{"compound": "PbCsSiO3F", "space_group": "P-6m2, No. 187", "method": "GW (G0W0 from HSE06)", "calculated Eg [eV]": 5.5}
{"compound": "SnSi3O8", "space_group": "Cmmm, No. 65", "method": "DFT (PBEsol)", "lowest optical-branch frequency at the BZ center (negative for an imaginary mode) [cm⁻¹]": 176.9, "mean electronic dielectric constant ε∞": 3.752, "directionally averaged long-wavelength refractive index": 1.937}
{"compound": "CsIBr6", "space_group": "R-3, No. 148", "method": "DD-r²SCANH", "calculated minimum direct band gap [eV]": 3.447, "median optical transition energy E_med [eV]": 5.150}
{"compound": "MnV7", "space_group": "I4/mmm, No. 139", "method": "MACE-MPA-0 (machine-learned potential)", "stiffness matrix element C44 [GPa]": 43.80, "Poisson's ratio (Hill)": 0.368, "longitudinal acoustic velocity (polycrystalline average) [km s⁻¹]": 6.530, "transverse elastic wave velocity in the polycrystal [km s⁻¹]": 2.980, "Debye temperature ΘD from the average sound velocity [K]": 425.9}
{"compound": "Mo5AlTiTa", "space_group": "I4mm, No. 107", "method": "PET-OMat-S (machine-learned potential)", "lowest optical-branch frequency at the BZ center (negative for an imaginary mode) [cm⁻¹]": 124.2}
{"compound": "Al2GaScN4", "space_group": "P1, No. 1", "method": "rMS-RPBEl", "remark": "doubtful: it includes the strain energy of another functional's geometry", "total energy with respect to the Pm configuration with 46% unlike-atom pairs [meV atom⁻¹]": -1.691}
{"compound": "BaNiPb2", "space_group": "Cmcm", "system": "-0.5% uniaxial strain along [100]", "method": "r2SCAN meta-GGA", "V/N [Å3/atom]": 28}
{"compound": "Sn4CdSe5", "space_group": "I4/mmm, No. 139", "method": "WC", "remark": "doubtful: it includes the strain energy of another functional's geometry", "enthalpy of formation [eV per atom]": -0.4}
{"compound": "Hf2TiSiO8", "space_group": "P2/m", "system": "at 6 GPa", "method": "MS-B86bl", "hole effective mass (harmonic mean over directions) [m_e]": 1.861}
{"compound": "Ga3Al3Sb2PAs3", "space_group": "Cm", "system": "-1.5% uniaxial strain along [100]", "method": "evGW0@PBEsol", "calculated Eg [eV]": 1.2}
{"compound": "MgCdZn2Te4", "space_group": "Amm2", "method": "PET-MAD-S 1.6 (machine-learned potential)", "GH [GPa]": 18.28, "VRH Young's modulus [GPa]": 47.82, "Poisson's ratio (Hill)": 0.308, "longitudinal acoustic velocity (polycrystalline average) [km s⁻¹]": 3.577, "transverse elastic wave velocity in the polycrystal [km s⁻¹]": 1.884, "Debye temperature ΘD from the average sound velocity [K]": 198.9}
{"compound": "CdPb5Se3S3", "space_group": "P4/mmm, No. 123", "method": "r2SCAN meta-GGA", "stiffness matrix element C13 [GPa]": 16.76, "stiffness matrix element C33 [GPa]": 119.2, "stiffness matrix element C44 [GPa]": 14.58, "Poisson's ratio (Hill)": 0.281, "longitudinal acoustic velocity (polycrystalline average) [km s⁻¹]": 3.421, "transverse elastic wave velocity in the polycrystal [km s⁻¹]": 1.887}
{"compound": "ZnCd3S4", "space_group": "Pm", "method": "HSE06 hybrid DFT", "V/N [Å3/atom]": 24}
{"compound": "Sn3Se2Te4", "space_group": "P-3m1", "method": "rVV10", "V/N [Å3/atom]": 30}
{"compound": "NiSiP2", "space_group": "P-4m2, No. 115", "system": "+1% equibiaxial strain in (001)", "method": "r2SCAN meta-GGA", "out-of-plane strain ε⊥ for the (001) orientation [%]": -1.059}
{"compound": "Mg5TeSe4", "space_group": "Immm, No. 71", "system": "-1% equibiaxial strain in (100)", "method": "HSE06 hybrid DFT", "remark": "doubtful", "electron band mass [m_e]": 0.27}